crystal; space group; system; theory; remark; result
Ru; P63/mmc; Al-N pair (Al on Ru's site and interstitial N), 96-site supercell; r2SCAN; "not checked against measurements; the interaction reaches far, so further shells and periodic images may matter"; binding energy of the lowest-energy configuration found (positive = attractive) 0.410 eV
Al (aluminum); Fm-3m, #225; interstitial-substitutional O-S pair, with S replacing Al and displaced from the ideal lattice site,, 108-site supercell, O–S distance 4.99 Å, no shared host neighbors, O coordinated by 4 Al and S by 5 Al; PBEsol on rescaled r²SCAN geometries; "not checked against measurements; may include binding to the vacancy beside S; may not be converged with the k-mesh"; binding energy (positive for attraction) 0.076 eV
Mo (molybdenum); Im-3m, #229; Ti_Mo–Cl_Mo defect pair, 108-atom host supercell; PBEsol on rescaled r²SCAN geometries; the same calculation in r2SCAN missed its lab check on indium's pairs in Cu and Ag; binding energy of the lowest-energy configuration found (positive = attractive) 0.166 eV